First-principles data

## gas-phase abstraction Mo(PhEt)2 + H → Mo(cyclo[C(CH2CH2)CHCHCHCHCH])(PhEt) + H2, PhEt: ethylbenzene
PBE0-D3(BJ)//ωB97X-D3(BJ) results
remark: the same calculation in ωB97M-V missed its lab check on activation energies
activation enthalpy at 298 K relative to the separated reactants on the doublet surface: 31.2 kJ mol⁻¹

## the gas-phase silylation CoCp2 + SiH4 → Co(SiH3)Cp + CpH
ωB97M-V//ωB97X-D3(BJ) results
remark: not checked against measurements
Δ‡H at 298 K (quartet path, vs. separated reactants): 166.4 kJ mol⁻¹

## homogeneous gas reaction in which TiCl<sub>4</sub> and SiH(CH<sub>3</sub>)<sub>3</sub> swap ligands to yield TiHCl<sub>3</sub> and SiCl(CH<sub>3</sub>)<sub>3</sub>
r2SCAN-D4//ωB97X-D3(BJ) results
remark: not checked against measurements
singlet TS enthalpy relative to isolated reactants (T = 298 K): 96.8 kJ mol⁻¹

## gas-phase reaction MoOF4 + SiH3NHSiH3 → MoO(N(SiH3)2)F3 + HF, second reactant: a molecular model of an imide bridge; surface modeled: silicon nitride
PW6B95-D3(BJ)//ωB97X-D3(BJ) (ωB97X-V for some structures) results
remark: not checked against measurements
singlet TS enthalpy relative to isolated reactants (T = 298 K): 40.7 kJ mol⁻¹

## the gas-phase reaction AlH2Cp → AlH + CpH
ωB97M-V//PBE0-D3(BJ) results
remark: this method missed its lab check on main-group barriers; a bond opens before this saddle, over an unknown barrier
ΔH‡(298 K), single step: 215.6 kJ mol⁻¹

## gas-phase reaction Ru(EtCp)(dmpd) + NH3 → Ru(dmpd)(NH2) + EtCpH, dmpd: 2,4-dimethylpentadienyl
PBE0-D3(BJ) results
remark: not checked against measurements; the saddle lies below the separated products; the barrier from the reactants' complex may be much higher
ΔH‡ (298 K), one step, relative to separated reactants: 172.0 kJ mol⁻¹
activation entropy ΔS‡ at 298 K and 1 bar, elementary step, referenced to the isolated reactants: -159 J/(mol K)

## the gas-phase addition OsO4 + CH4 → OsO2(CH3O)(OH)
CCSD(T)//ωB97X-D3(BJ) results
remark: not checked against measurements; its basis overbinds saddles with such heavy atoms, so the barrier is probably too low
singlet TS enthalpy relative to isolated reactants (T = 298 K): 175.1 kJ mol⁻¹

## gas-phase reaction Hf(OEt)4 + H2O → Hf(OH)(OEt)3 + EtOH
r2SCAN-D4//PBE0-D3(BJ) results
remark: not checked against measurements; the saddle lies below the separated products; the reactants first form a complex; the barrier from the reactants' complex may be much higher
ΔH‡ (298 K), one step, relative to separated reactants: -21.6 kJ mol⁻¹

## the gas-phase oxidative addition Co(CO)3 + SiH2Cl2 → Co(SiH2Cl)Cl(CO)3
r2SCAN-D4//ωB97X-D3(BJ) results
remark: the same calculation in ωB97M-V missed its lab check on activation energies
activation enthalpy at 298 K relative to the separated reactants on the doublet surface: -13.4 kJ mol⁻¹

## the gas-phase reaction Si(OCH3)3(CH2CH2CH3) + SiF(OSiH3)3 → SiF(OCH3)2(CH2CH2CH3) + Si(OCH3)(OSiH3)3, second reactant: a molecular model of a fluoride; surface modeled: silica
PW6B95-D3(BJ)//ωB97X-D3(BJ) results
remark: not checked against measurements; part of the path wasn't followed, so the barrier may be higher
singlet TS enthalpy relative to isolated reactants (T = 298 K): 51.9 kJ mol⁻¹

## gas-phase protolysis NiCp2 + HI → NiCpI + CpH
PBE0-D3(BJ)//ωB97X-D3(BJ) results
remark: the same calculation in ωB97M-V missed its lab check on activation energies
activation enthalpy ΔH‡ at 298 K for the triplet pathway from isolated reactants: 50.5 kJ mol⁻¹

## gas-phase reaction Ti(NEtMe)4 + HF → TiF(NEtMe)3 + HNEtMe
r2SCAN-D4//PBE0-D3(BJ) results
remark: not checked against measurements; the reactants first form a complex; the barrier from the reactants' complex may be much higher
ΔH‡ (298 K), one step, relative to separated reactants: -52.3 kJ mol⁻¹